When V4GaSnC2 [P-6m2] is calculated with r2SCAN, the V d-band centre (occupied states only) is -2.60 eV.